| compound | symmetry | system | theory | remark | effective mass of electrons [m0] | lab value |
|---|---|---|---|---|---|---|
| MgHfO3 | I4/mcm | - | PBE | - | 0.32 | - |
| monoclinic ZrO2 | P2_1/c | - | r2SCAN | - | 1.47 | - |
| SnGeTi2O8 | P3 | at 6 GPa | r2SCAN | - | 1.19 | - |
| MoS2 | R3m | on the lattice of MoSe2 | optB88-vdW | - | 0.63 | MoS2 (P63/mmc): electron mass = 0.85 m_e (approximate, electron-doped surface layer, density of order 1e13 cm-2, ARPES) |
| W3MoSe6Te2 | Pm | - | GLLB-SC | doubtful | 0.67 | - |
| ScGaAlN3 | P3m1 | strained +3.6% in shear between [1-100] and [11-20] | PBE | - | 0.46 | - |
| Al3P2As | P3m1 | - | PBE+D3 | - | 0.33 | - |
| As2Se3 | C2/m | under uniaxial strain of +2% in the [001] direction | PBE+D3(BJ) | - | 0.21 | unstrained As2Se3 (phase not stated): electron mass = 0.36 m_e |